Relaxed structures from a DFT study of SiH4 adsorbed on Ni-terminated δ-Ni2Si(100) (axes b < a < c) precovered with 13.4 Si per nm²

They can include metastable forms and reference structures, such as a clean host or a free molecule. Learned potentials proposed many of the starting structures, and made any amorphous part.

A slab (H4Ni48Si39), relaxed in rev-vdW-DF2 with the first 32 atoms held:
91
Lattice="10.2355 0 0 -0.551 10.2207 0 0 0 25" pbc="T T F"
Ni 0.311 1.679 6
Ni 7.85 4.234 6
Ni 5.154 6.789 6
Ni 2.457 9.344 6
Ni 4.737 0.949 6.646
Ni 2.041 3.504 6.646
Ni 9.58 6.059 6.646
Ni 6.883 8.614 6.646
Si 9.008 0.055 6.872
Si 6.311 2.61 6.872
Si 3.615 5.165 6.872
Si 0.918 7.72 6.872
Si 2.542 1.332 7.232
Si -0.155 3.887 7.232
Si 7.384 6.443 7.232
Si 4.687 8.998 7.232
Ni 8.507 2.226 7.459
Ni 5.81 4.782 7.459
Ni 3.114 7.337 7.459
Ni 0.417 9.892 7.459
Ni 6.777 0.401 8.104
Ni 4.081 2.956 8.104
Ni 1.384 5.511 8.104
Ni 8.923 8.067 8.104
Ni 0.762 2.154 8.508
Ni 8.3 4.709 8.508
Ni 5.604 7.264 8.508
Ni 2.907 9.819 8.508
Ni 9.268 0.329 9.154
Ni 6.571 2.884 9.154
Ni 3.874 5.439 9.154
Ni 1.178 7.994 9.154
Si 5 1.223 9.297
Si 2.301 3.781 9.297
Si 9.842 6.334 9.299
Si 7.143 8.891 9.299
Si 8.766 2.497 9.738
Si 6.077 5.064 9.686
Si 3.37 7.61 9.737
Si 0.684 10.174 9.685
Ni 2.809 1.614 9.908
Ni 0.101 4.157 9.921
Ni 7.652 6.725 9.906
Ni 4.943 9.267 9.921
Ni 7.236 0.882 10.602
Ni 1.841 5.996 10.603
Ni 4.576 3.48 10.658
Ni 9.421 8.593 10.661
Ni 0.279 1.572 11.098
Ni 7.751 4.196 11.088
Ni 5.12 6.689 11.088
Ni 2.353 9.306 11.096
Ni 4.697 0.935 11.563
Ni 2.03 3.463 11.564
Ni 9.536 6.046 11.566
Ni 6.872 8.57 11.566
Si 6.242 2.552 12.004
Si 3.561 5.093 12.005
Si 0.848 7.663 12.011
Si 8.403 10.201 12.011
Si 2.477 1.263 12.133
Si 7.315 6.369 12.127
Si -0.184 3.857 12.171
Si 4.658 8.967 12.171
Ni 8.502 2.226 12.456
Ni 3.113 7.333 12.46
Ni 5.783 4.753 12.736
Ni 0.393 9.865 12.758
Ni 6.732 0.347 13.047
Ni 1.332 5.463 13.048
Ni 3.937 2.803 13.226
Ni 8.772 7.908 13.228
Si 0.095 1.527 13.912
Si 7.694 4.004 13.931
Si 4.934 6.62 13.932
Si 2.315 9.12 13.919
Si 4.578 0.716 14.059
Si 1.818 3.333 14.055
Si 9.411 5.82 14.063
Si 6.654 8.433 14.063
Si 8.025 1.706 14.698
Si 2.621 6.825 14.701
Si 5.132 4.065 14.851
Si -0.285 9.16 14.855
Si 6.466 0.071 15.471
Si 1.071 5.181 15.471
H 2.51 1.089 16.156
H 0.544 1.802 17.394
Si 1.961 1.359 17.522
H 2.774 2.436 18.157
H 2.038 0.109 18.329

A slab (H4Ni48Si39), relaxed in rev-vdW-DF2 with the first 32 atoms held:
91
Lattice="10.2355 0 0 -0.551 10.2207 0 0 0 25" pbc="T T F"
Ni 0.311 1.679 6
Ni 7.85 4.234 6
Ni 5.154 6.789 6
Ni 2.457 9.344 6
Ni 4.737 0.949 6.646
Ni 2.041 3.504 6.646
Ni 9.58 6.059 6.646
Ni 6.883 8.614 6.646
Si 9.008 0.055 6.872
Si 6.311 2.61 6.872
Si 3.615 5.165 6.872
Si 0.918 7.72 6.872
Si 2.542 1.332 7.232
Si -0.155 3.887 7.232
Si 7.384 6.443 7.232
Si 4.687 8.998 7.232
Ni 8.507 2.226 7.459
Ni 5.81 4.782 7.459
Ni 3.114 7.337 7.459
Ni 0.417 9.892 7.459
Ni 6.777 0.401 8.104
Ni 4.081 2.956 8.104
Ni 1.384 5.511 8.104
Ni 8.923 8.067 8.104
Ni 0.762 2.154 8.508
Ni 8.3 4.709 8.508
Ni 5.604 7.264 8.508
Ni 2.907 9.819 8.508
Ni 9.268 0.329 9.154
Ni 6.571 2.884 9.154
Ni 3.874 5.439 9.154
Ni 1.178 7.994 9.154
Si 5 1.224 9.299
Si 2.301 3.781 9.299
Si 9.842 6.333 9.296
Si 7.143 8.891 9.297
Si 8.764 2.499 9.737
Si 6.078 5.064 9.684
Si 3.373 7.608 9.738
Si 0.684 10.174 9.686
Ni 2.81 1.615 9.906
Ni 0.101 4.157 9.92
Ni 7.651 6.724 9.908
Ni 4.943 9.267 9.921
Ni 7.234 0.886 10.603
Ni 1.843 5.992 10.602
Ni 4.579 3.482 10.661
Ni 9.419 8.59 10.657
Ni 0.278 1.578 11.088
Ni 7.746 4.196 11.097
Ni 5.122 6.682 11.098
Ni 2.358 9.306 11.088
Ni 4.694 0.936 11.567
Ni 2.03 3.459 11.566
Ni 9.539 6.045 11.563
Ni 6.872 8.573 11.563
Si 6.24 2.553 12.011
Si 3.562 5.09 12.011
Si 0.848 7.662 12.003
Si 8.403 10.203 12.004
Si 2.472 1.259 12.128
Si 7.319 6.373 12.133
Si -0.184 3.855 12.171
Si 4.657 8.968 12.171
Ni 8.507 2.221 12.46
Ni 3.108 7.336 12.456
Ni 0.39 9.863 12.735
Ni 5.787 4.755 12.761
Ni 6.725 0.353 13.048
Ni 1.339 5.456 13.047
Ni 3.93 2.798 13.228
Ni 8.78 7.914 13.225
Si 0.091 1.509 13.933
Si 7.711 4.01 13.917
Si 4.937 6.639 13.912
Si 2.301 9.115 13.931
Si 4.568 0.71 14.063
Si 1.812 3.322 14.063
Si 9.421 5.827 14.058
Si 6.66 8.443 14.055
Si 8.015 1.715 14.701
Si 2.631 6.816 14.698
Si 5.109 4.048 14.857
Si -0.261 9.174 14.851
Si 6.464 0.072 15.471
Si 1.073 5.18 15.47
H 7.353 6.186 16.129
H 5.43 6.926 17.418
Si 6.856 6.499 17.506
H 7.683 7.603 18.071
H 6.976 5.279 18.351

A slab (H4Ni48Si39), relaxed in rev-vdW-DF2 with the first 32 atoms held:
91
Lattice="10.2355 0 0 -0.551 10.2207 0 0 0 25" pbc="T T F"
Ni 0.311 1.679 6
Ni 7.85 4.234 6
Ni 5.154 6.789 6
Ni 2.457 9.344 6
Ni 4.737 0.949 6.646
Ni 2.041 3.504 6.646
Ni 9.58 6.059 6.646
Ni 6.883 8.614 6.646
Si 9.008 0.055 6.872
Si 6.311 2.61 6.872
Si 3.615 5.165 6.872
Si 0.918 7.72 6.872
Si 2.542 1.332 7.232
Si -0.155 3.887 7.232
Si 7.384 6.443 7.232
Si 4.687 8.998 7.232
Ni 8.507 2.226 7.459
Ni 5.81 4.782 7.459
Ni 3.114 7.337 7.459
Ni 0.417 9.892 7.459
Ni 6.777 0.401 8.104
Ni 4.081 2.956 8.104
Ni 1.384 5.511 8.104
Ni 8.923 8.067 8.104
Ni 0.762 2.154 8.508
Ni 8.3 4.709 8.508
Ni 5.604 7.264 8.508
Ni 2.907 9.819 8.508
Ni 9.268 0.329 9.154
Ni 6.571 2.884 9.154
Ni 3.874 5.439 9.154
Ni 1.178 7.994 9.154
Si 5 1.224 9.299
Si 2.301 3.781 9.299
Si 9.842 6.334 9.297
Si 7.143 8.891 9.297
Si 8.763 2.5 9.738
Si 6.077 5.064 9.684
Si 3.373 7.608 9.737
Si 0.684 10.174 9.686
Ni 2.81 1.615 9.906
Ni 0.101 4.157 9.921
Ni 7.651 6.724 9.908
Ni 4.943 9.267 9.921
Ni 7.233 0.885 10.602
Ni 1.843 5.993 10.603
Ni 4.579 3.483 10.661
Ni 9.419 8.59 10.657
Ni 0.279 1.578 11.087
Ni 7.744 4.196 11.099
Ni 5.121 6.682 11.097
Ni 2.359 9.305 11.087
Ni 4.693 0.935 11.566
Ni 2.03 3.46 11.566
Ni 9.539 6.046 11.564
Ni 6.871 8.573 11.563
Si 6.239 2.553 12.012
Si 3.561 5.091 12.012
Si 0.85 7.663 12.004
Si 8.403 10.203 12.003
Si 2.472 1.259 12.127
Si 7.318 6.374 12.133
Si -0.183 3.856 12.171
Si 4.658 8.967 12.172
Ni 8.507 2.22 12.455
Ni 3.109 7.337 12.46
Ni 0.39 9.863 12.734
Ni 5.784 4.757 12.761
Ni 6.725 0.353 13.047
Ni 1.339 5.457 13.048
Ni 3.93 2.797 13.228
Ni 8.778 7.916 13.226
Si 0.09 1.509 13.932
Si 7.712 4.011 13.91
Si 4.938 6.637 13.918
Si 2.299 9.115 13.934
Si 4.568 0.71 14.063
Si 1.811 3.322 14.063
Si 9.421 5.828 14.055
Si 6.659 8.443 14.059
Si 8.012 1.719 14.698
Si 2.631 6.817 14.702
Si 5.115 4.038 14.856
Si -0.262 9.178 14.851
Si 6.464 0.074 15.471
Si 1.071 5.181 15.471
H 7.142 6.4 16.151
H 7.953 4.472 17.388
Si 7.447 5.869 17.516
H 8.491 6.731 18.14
H 6.202 5.891 18.333

A slab (H4Ni48Si39), relaxed in rev-vdW-DF2 with the first 32 atoms held:
91
Lattice="10.2355 0 0 -0.551 10.2207 0 0 0 25" pbc="T T F"
Ni 0.311 1.679 6
Ni 7.85 4.234 6
Ni 5.154 6.789 6
Ni 2.457 9.344 6
Ni 4.737 0.949 6.646
Ni 2.041 3.504 6.646
Ni 9.58 6.059 6.646
Ni 6.883 8.614 6.646
Si 9.008 0.055 6.872
Si 6.311 2.61 6.872
Si 3.615 5.165 6.872
Si 0.918 7.72 6.872
Si 2.542 1.332 7.232
Si -0.155 3.887 7.232
Si 7.384 6.443 7.232
Si 4.687 8.998 7.232
Ni 8.507 2.226 7.459
Ni 5.81 4.782 7.459
Ni 3.114 7.337 7.459
Ni 0.417 9.892 7.459
Ni 6.777 0.401 8.104
Ni 4.081 2.956 8.104
Ni 1.384 5.511 8.104
Ni 8.923 8.067 8.104
Ni 0.762 2.154 8.508
Ni 8.3 4.709 8.508
Ni 5.604 7.264 8.508
Ni 2.907 9.819 8.508
Ni 9.268 0.329 9.154
Ni 6.571 2.884 9.154
Ni 3.874 5.439 9.154
Ni 1.178 7.994 9.154
Si 5 1.224 9.299
Si 2.301 3.781 9.299
Si 9.842 6.333 9.297
Si 7.143 8.891 9.297
Si 8.764 2.5 9.737
Si 6.077 5.064 9.684
Si 3.373 7.608 9.738
Si 0.684 10.174 9.686
Ni 2.81 1.615 9.906
Ni 0.101 4.157 9.921
Ni 7.651 6.724 9.908
Ni 4.943 9.268 9.921
Ni 7.234 0.886 10.603
Ni 1.843 5.992 10.602
Ni 4.579 3.482 10.661
Ni 9.418 8.59 10.657
Ni 0.278 1.579 11.088
Ni 7.746 4.196 11.096
Ni 5.122 6.682 11.098
Ni 2.358 9.306 11.087
Ni 4.694 0.936 11.567
Ni 2.03 3.459 11.566
Ni 9.539 6.045 11.563
Ni 6.872 8.573 11.564
Si 6.241 2.553 12.011
Si 3.561 5.09 12.011
Si 0.849 7.662 12.004
Si 8.403 10.204 12.004
Si 2.472 1.259 12.127
Si 7.319 6.373 12.133
Si -0.184 3.856 12.172
Si 4.658 8.967 12.171
Ni 8.507 2.222 12.46
Ni 3.108 7.337 12.456
Ni 0.39 9.864 12.735
Ni 5.787 4.754 12.759
Ni 6.725 0.353 13.048
Ni 1.338 5.457 13.047
Ni 3.93 2.797 13.228
Ni 8.78 7.913 13.226
Si 0.091 1.509 13.933
Si 7.709 4.01 13.919
Si 4.938 6.638 13.911
Si 2.3 9.114 13.932
Si 4.568 0.709 14.063
Si 1.812 3.322 14.063
Si 9.42 5.827 14.059
Si 6.66 8.443 14.055
Si 8.014 1.715 14.701
Si 2.632 6.816 14.698
Si 5.108 4.048 14.855
Si -0.26 9.175 14.851
Si 6.464 0.07 15.471
Si 1.073 5.181 15.471
H 7.348 6.209 16.151
H 5.384 6.904 17.402
Si 6.805 6.468 17.521
H 7.615 7.545 18.159
H 6.892 5.214 18.321

A slab (H4Ni48Si39), relaxed in rev-vdW-DF2 with the first 32 atoms held:
91
Lattice="10.2355 0 0 -0.551 10.2207 0 0 0 25" pbc="T T F"
Ni 0.311 1.679 6
Ni 7.85 4.234 6
Ni 5.154 6.789 6
Ni 2.457 9.344 6
Ni 4.737 0.949 6.646
Ni 2.041 3.504 6.646
Ni 9.58 6.059 6.646
Ni 6.883 8.614 6.646
Si 9.008 0.055 6.872
Si 6.311 2.61 6.872
Si 3.615 5.165 6.872
Si 0.918 7.72 6.872
Si 2.542 1.332 7.232
Si -0.155 3.887 7.232
Si 7.384 6.443 7.232
Si 4.687 8.998 7.232
Ni 8.507 2.226 7.459
Ni 5.81 4.782 7.459
Ni 3.114 7.337 7.459
Ni 0.417 9.892 7.459
Ni 6.777 0.401 8.104
Ni 4.081 2.956 8.104
Ni 1.384 5.511 8.104
Ni 8.923 8.067 8.104
Ni 0.762 2.154 8.508
Ni 8.3 4.709 8.508
Ni 5.604 7.264 8.508
Ni 2.907 9.819 8.508
Ni 9.268 0.329 9.154
Ni 6.571 2.884 9.154
Ni 3.874 5.439 9.154
Ni 1.178 7.994 9.154
Si 5 1.223 9.297
Si 2.301 3.781 9.297
Si 9.842 6.334 9.299
Si 7.143 8.892 9.299
Si 8.766 2.497 9.737
Si 6.077 5.063 9.686
Si 3.37 7.61 9.738
Si 0.684 10.174 9.685
Ni 2.809 1.614 9.908
Ni 0.101 4.157 9.921
Ni 7.652 6.725 9.906
Ni 4.943 9.268 9.921
Ni 7.237 0.883 10.603
Ni 1.84 5.995 10.602
Ni 4.577 3.479 10.657
Ni 9.421 8.593 10.661
Ni 0.279 1.573 11.097
Ni 7.752 4.195 11.088
Ni 5.121 6.688 11.087
Ni 2.352 9.306 11.098
Ni 4.697 0.936 11.564
Ni 2.029 3.463 11.563
Ni 9.536 6.046 11.566
Ni 6.872 8.57 11.566
Si 6.243 2.552 12.004
Si 3.561 5.092 12.004
Si 0.846 7.663 12.012
Si 8.404 10.202 12.011
Si 2.476 1.264 12.133
Si 7.314 6.369 12.127
Si -0.184 3.857 12.171
Si 4.659 8.966 12.171
Ni 8.503 2.226 12.46
Ni 3.114 7.331 12.456
Ni 5.783 4.753 12.735
Ni 0.391 9.867 12.759
Ni 6.732 0.346 13.048
Ni 1.332 5.463 13.047
Ni 3.935 2.805 13.226
Ni 8.772 7.908 13.228
Si 0.095 1.526 13.919
Si 7.693 4.005 13.933
Si 4.932 6.62 13.932
Si 2.318 9.12 13.911
Si 4.578 0.717 14.055
Si 1.817 3.333 14.059
Si 9.41 5.82 14.063
Si 6.653 8.432 14.063
Si 8.023 1.707 14.701
Si 2.619 6.828 14.698
Si 5.131 4.067 14.851
Si -0.277 9.15 14.855
Si 6.464 0.07 15.471
Si 1.07 5.183 15.471
H 2.31 1.285 16.153
H 2.575 9.579 17.389
Si 2.616 0.753 17.518
H 3.656 1.618 18.144
H 1.37 0.771 18.334
